Calculated properties

Crystal; Symmetry; Method; DOS within ~0.2 eV of EF [states/eV per atom]
NbReSe2Te2; P2/m; rev-vdW-DF2; 0.433